Crystal & Space group & Case & Method & Remark & Mean electron mass [m_e] \\
\hline
Tl3InF4 & I4mm & - & rVV10 & - & 0.34 \\
CaZn$_4$Se$_5$ & I-4m2, no. 119 & - & r²SCAN+rVV10 & - & 0.16 \\
LiScTe$_2$ & R-3m, no. 166 & - & LDA (VWN) & - & 0.52 \\
Al$_2$WO$_6$ & P-31m, no. 162 & - & MGGAC & - & 1.81 \\
In$_5$Ga$_2$As$_3$P$_4$ & R3m, no. 160 & - & DFT-r2SCAN & - & 0.06 \\
CaGeF6 & R-3 & - & DFT-HSE06 & - & 0.64 \\
LiAg$_4$Cl$_5$ & I4/m, no. 87 & - & DFT-PBEsol & - & 0.29 \\
Rb2SBr6 & Fm-3m & - & DFT-r2SCAN & - & 0.37 \\
lithium gallium sulfide (LiGaS$_2$) & I-42d, no. 122 & - & HSEsol & - & 0.33 \\
KAlSe$_2$ & I4/mcm, no. 140 & - & DFT-r2SCAN & - & 0.24 \\
GaAl2P2As & I-4m2 & - & PBEsol+D3(BJ) & doubtful & 0.32 \\
SbP3S2Se4 & Cm & - & rVV10 & doubtful: the gap is so narrow that the bands may be inverted & 0.25 \\
ordered Sn$_{0.25}$Ge$_{0.5}$Si$_{0.25}$S$_2$ & P-4, no. 81 & - & DFT-r2SCAN & - & 0.88 \\
CaCuTeF & P4/nmm & - & DFT (LDA) & - & 0.21 \\
BaCaPCl & R3m, no. 160 & - & WC+SOC & - & 0.50 \\
InZn2KSe4 & I222, no. 23 & - & DFT-r2SCAN & - & 0.24 \\
ordered Ba$_{0.5}$Sr$_{0.5}$O$_2$ & Pmmm, no. 47 & 1 + 1 superlattice & mBEEF & doubtful & 0.77 \\
ordered Ga$_{0.2}$Al$_{0.8}$As & I-4, no. 82 & - & revTPSS & doubtful & 0.31 \\
AuH$_4$WNS$_4$ & I-4, no. 82 & - & DFT (LDA) & - & 3.02 \\
GaB$_2$P$_2$Sb & P3m1, no. 156 & - & DFT-r2SCAN & - & 0.33 \\
BaMg$_3$SnN$_4$ & Cm, no. 8 & - & SCAN & - & 0.24 \\
Li$_4$SrAs$_2$ & R-3m, no. 166 & - & DFT-r2SCAN & - & 0.41 \\
Li$_2$CdSnBr$_6$ & R3, no. 146 & - & DFT-r2SCAN & doubtful & 1.02 \\
KMg$_4$Bi$_3$ & R-3m, no. 166 & - & DFT-r2SCAN & - & 0.08 \\